Simulation summary

1. AuP₃O₈ (C2/m): r²SCAN mean atomic volume 13 Å^3/atom
2. MgTiRh₄Zn₂ (P4/mmm), P4/mmm order with 33% unlike pairs: PET-OMat-S (machine-learned potential) mean atomic volume 14 Å^3/atom
3. Nb2CrMn3Ir6 (C2/m): r²SCAN (remark: doubtful: it relaxed to a cell whose proportions differ from the given one's by over 8%) mean atomic volume 15 Å^3/atom
4. Ag₃NbSeTe₃ (R3m): r²SCAN mean atomic volume 32 Å^3/atom
5. Y₄Au₃Zn (P4/mmm), -3% biaxial strain in the (001) plane: r²SCAN mean atomic volume 22 Å^3/atom
6. Ga₇P₂AsSb₄ (R3m): r²SCAN mean atomic volume 25 Å^3/atom
7. HgSnSTe (I4̄m2): r2SCAN+rVV10 mean atomic volume 26 Å^3/atom
8. Ba₃NiO₄ (R3̄c), +2% uniaxial strain along [0001]: rigid-ion Morse (force field) mean atomic volume 19 Å^3/atom